crystal; case; method; surface energy [J/m²]; expt.
fcc Zr; (001) slab, thickness t = 6.8 Å; r²SCAN; 1.5; Zr (α (hcp), P63/mmc): mean surface energy = 1.9 J/m²